At the HISS level, LiCo2Si [Fm-3m] (on the lattice of LiRh2Si) shows a density of states within about 0.2 eV of the Fermi energy of 0.232 states/eV per atom, a near-EF spin polarization of -13.04 % and a largest local magnetic moment (spin contribution) of 1.835 Bohr magnetons.

At the r²SCAN level, Mg2CdZnSeS3 [Pm] shows a ρ_calc of 3.567 g/cm3, an average distance from each atom to its closest neighbor of 2.422 angstrom, an a of 6.982 angstrom, a b lattice parameter of 4.037 angstrom, a unit-cell edge length c of 7.017 angstrom and a conventional unit cell angle β of 109.1 degrees.

At the MACE-MPA-0 (machine-learned potential) level, Bi1 Ga1 Se2 [C2/m] shows a highest zone-center phonon frequency of the computed cell of 136.1 cm⁻¹.

According to r²SCAN, Nb2 Ta1 Zr1 [Fm-3m] has a bulk modulus B of 156 GPa.